otherwise bare Si(001)-(2×1) strained −1.5% in plane, reaction H* + H* → H2(g) (recombinative desorption) at the two atoms of one dimer (Si-H and Si-H), slab model with a 2.29 nm² lateral cell by transition-state theory on r2SCAN+rVV10 (remark: this method missed its lab check on barriers) => log10 of k in 1/s for the activated step at a temperature of 400 °C -4.5, log10 of k in 1/s for the activated step at a temperature of 600 °C -0.3, log10 of k in 1/s for the activated step at a temperature of 800 °C 2.3, log10 of k in 1/s for the activated step at a temperature of 1000 °C 4.0